Calculated properties

[isotropic Eliashberg theory in r2SCAN] Rh1 Ru1 Ti2 (Fm-3m), spin-orbit: if heavy: T_c (iso. Eliashberg, r2SCAN, incl. any SOC correction) = 5.5 K
[DFT-HSE06] Al2 Se1 Sn1 (I-42d): calculated E_g (direct) = 1.61 eV
[DFT-r2SCAN] Au4 Ca1 Mg1 (F-43m): V/N = 20.2 Å³ per atom
[DFT-r2SCAN] Al6 Ga4 Ge36 Sr7 (P23): modulus of rigidity (G) = 37 GPa, elastic modulus = 92 GPa
[DFT-r2SCAN] Co1 Zn3 (0001) (R3): surface energy per unit area = 1.37 J/m^2
[DFT-r2SCAN] Ag3 Cd2 In1 (P-3m1): calculated VBM–CBM gap = 0.00 eV
[r2SCAN+U+rVV10] CuTiF6 (P21/c): maximum local magnetic moment = 0.78 μB, saturation magnetic polarisation J_s = 0.00 T, FM stabilisation energy against the most favourable competing order = -36.4 meV per magnetic atom
[DFT-r2SCAN] Hg1 Te2 Zn1 (Pna2_1): modulus of rigidity (G) = 18 GPa, elastic modulus = 49 GPa
[Boltzmann equation in the hybrid HSE06] Mg1 Rb6 Sn6 Tl6 (R-3), temperature: 300: mode-averaged relative phonon linewidth ⟨Γ/ω⟩ (HSE06 + BTE, 300 K) = 9.17 %
[DFT-r2SCAN] Ag5 In12 Sn1 (103) (I422): surface energy per unit area = 0.52 J/m^2
[DFT-r2SCAN] InPb2Bi2 (I4/mmm): V/N = 30.6 Å³ per atom
[DFT-r2SCAN] C1 S1 Sc2 (R-3m): bulk modulus B_0 = 132 GPa